Calculated properties

gas-phase silylation Rh(C2H4)2(acac) + Si2H6 → Rh(C2H4)2(SiH3) + SiH3OC(CH3)(CHC(CH3)(O)), acac: acetylacetonate by ωB97X-D3(BJ) -> relative entropy ΔS of the singlet TS in step 2 of 2 at 298 K and 1 bar (separated reactants as zero) -171.4 J/(mol K), ΔE_ZPE (separated reactants → transition state of singlet step 2 of 2) 6.4 kJ mol⁻¹
vapor-phase ligand metathesis of IrF6 with Zn(C2H5)2 giving Ir(C2H5)F5 and Zn(C2H5)F by ωB97X-D3(BJ) -> transition-state entropy at 298 K and 1 bar (relative to the separated reactants, quartet path, step 2 of 2) -135.6 J/(mol K), zero-point contribution to the transition-state enthalpy (relative to the separated reactants, quartet path, step 2 of 2) -4.0 kJ/mol
gas-phase addition of BH3 to WOF4 to form WH(BH2O)F4 by ωB97X-D3(BJ) -> relative entropy ΔS of the singlet TS in step 1 of 2 at 298 K and 1 bar (separated reactants as zero) -130.2 J/(mol K), ΔE_ZPE (separated reactants → transition state of singlet step 1 of 2) 11.1 kJ mol⁻¹
reaction of Pt(CH2CHCH2)2 with Si2H6 to form Pt(CH2CHCH2)(SiH3) and SiH3CH2CHCH2 in the gas phase by ωB97X-D3(BJ) -> relative entropy ΔS of the singlet TS in step 2 of 2 at 298 K and 1 bar (separated reactants as zero) -162.7 J/(mol K), ΔE_ZPE (separated reactants → transition state of singlet step 2 of 2) 7.4 kJ mol⁻¹
vapor-phase ligand metathesis of TiI4 with TiCl4 giving TiClI3 and TiCl3I by ωB97X-D3(BJ) -> relative entropy ΔS of the singlet TS in step 2 of 2 at 298 K and 1 bar (separated reactants as zero) -159.2 J/(mol K), ΔE_ZPE (separated reactants → transition state of singlet step 2 of 2) 1.0 kJ mol⁻¹
gas-phase ligand exchange MoO2Cl2 + Al(N(CH3)2)3 → MoO2(N(CH3)2)Cl + Al(N(CH3)2)2Cl by ωB97X-D3(BJ) -> relative entropy ΔS of the singlet TS in step 1 of 2 at 298 K and 1 bar (separated reactants as zero) -210.4 J/(mol K), ΔE_ZPE (separated reactants → transition state of singlet step 1 of 2) 10.4 kJ mol⁻¹
gas-phase abstraction from PtF6 by CH3 to form PtF5 and CH3F by ωB97X-D3(BJ) (remark: spin-contaminated) -> transition-state entropy at 298 K and 1 bar (relative to the separated reactants, doublet path) -56.8 J/(mol K), zero-point contribution to the transition-state enthalpy (relative to the separated reactants, doublet path) 0.5 kJ/mol
the gas-phase oxidative addition Co(CH2CHCH2)(CO)2 + H2 → CoH2(CH2CHCH2)(CO)2 by ωB97X-D3(BJ) -> relative entropy ΔS of the singlet TS in step 1 of 2 at 298 K and 1 bar (separated reactants as zero) -84.5 J/(mol K), ΔE_ZPE (separated reactants → transition state of singlet step 1 of 2) 4.5 kJ mol⁻¹